| Crystal | Case | Method | Remark | Result |
|---|---|---|---|---|
| N≡Ge3 in place of •Ge≡Ge3 near the (001) Ge/Al<sub>2</sub>O<sub>3</sub> interface | 0.5 Å inside the Ge from interface 2, where its bottom (001) surface meets Al<sub>2</sub>O<sub>3</sub> | HSE06 | one site in one model; this method missed its lab check | isotropic 73Ge hyperfine parameter at the most spin-polarized atom in charge state -1 -147.2 MHz |
| a Ge dangling bond (backed by two Si and one Ge) near the interface of SiO2 on relaxed Si0.25Ge0.75(001) | 0.9 Å into the Si0.25Ge0.75 from interface 1 | HSE06 | one site in one model; this method missed its lab check | isotropic 73Ge hyperfine parameter at the most spin-polarized atom in charge state 0 -133.9 MHz |